Compound & Case & Theory & Remark & Result \\
\hline
Al(CH3CH(CH2)CH3)3Cl adsorbed on Al-terminated Al3Ta(110) & - & optB88-vdW//rev-vdW-DF2 & the same calculation in rev-vdW-DF2 missed its lab check & E_form using solid Al and CH4, HCl and H2 gases as references 4.32 eV \\
otherwise H-terminated Si(001)-2×1 & band of the Ge-H stretch of GeH bonded to three Si (one mode per cell) at the reacting site before the step I* + H* → HI(g) (at facing atoms of two dimer rows (Si-I and Ge-H)), computational cell 2.4 nm² in area & r2SCAN+rVV10 & - & harmonic frequency ω 2085 1/cm; anharmonic wavenumber estimated from a Morse potential 2005 1/cm; harmonic frequency of the deuterated isotopologue (D replacing H) 1484 1/cm \\
a-InGaZnO4 (cooling rate 3 K/ps) & O atom (neighbours Ga at 1.90 Å (which has 3 O), Zn at 1.97 Å (4 O), In at 2.19 Å (5 O), In at 2.32 Å (5 O); 2.32 Å from the defect) at an O vacancy (charge +1; the missing O was bonded to 1 In, 1 Ga and 2 Zn; nearest metals Ga at 1.6 Å, In at 2.1 Å, Zn at 2.5 Å, Zn at 2.5 Å and Zn at 3.7 Å) & r2SCAN & not checked against measurements; a learned potential made the glass; this form is never the stable one in HSE06 & isotropic hyperfine interaction constant of the ¹⁷O nucleus -69.0 MHz; ¹⁷O hyperfine principal value (smallest in magnitude) -58.3 MHz; ¹⁷O hyperfine principal value (intermediate in magnitude) -58.6 MHz; largest-magnitude principal value of the ¹⁷O hyperfine tensor -90.1 MHz \\
the reaction cyclo[CCH2CHCHCHCHCHCH]* → cyclo[CCH2CCHCHCHCHCH]* + H* on Si-terminated PtSi(011) (axes b < a < c) & - & rev-vdW-DF2 & this method missed its lab check & activation energy from the adsorbed reactant 1.55 eV \\
near-interfacial V_O defect with one N atom added, a-Al2O3 on a-SiO2 & z = 1.2 Å into amorphous Al2O3, with z = 0 at interface 1 & HISS & one site in one model; a nearby site is lower; a lower state of another sort isn't counted; includes a wider rearrangement of the stack; a lower structure may be missing; not checked against measurements & passivation reaction energy referenced to N2 molecules, with the Fermi level at mid-gap of amorphous Al2O3 (negative = exothermic) 0.20 eV; passivation reaction energy with NH3 as source and 3/2 H2 as by-product, EF at mid-gap of amorphous Al2O3 (negative if exothermic) 1.42 eV \\
amorphous AlOF model & reaction AlBr2* + F* + SiBr4(g) → AlBr3* + SiFBr3(g) at a top Al atom (originally bonded to 4 F and 2 O), on a reconstructed surface, cell area 1.39 nm² & HSE06-D3(BJ)//r2SCAN+rVV10 & not checked against measurements; a state may be metastable; one site of one small amorphous model & ligand uptake energy (negative = exothermic) 0.33 eV \\
gaseous MnH2 & name: manganese dihydride & ωB97X-D3(BJ) & - & zero point energy (ZPE) 0.244 eV \\
lone Ti ad-atom on Ru(0001) & - & RPBE & the same calculation in r2SCAN+rVV10 missed its lab check on metal adatoms & adatom binding energy relative to the free atom (negative = bound) -5.608 eV \\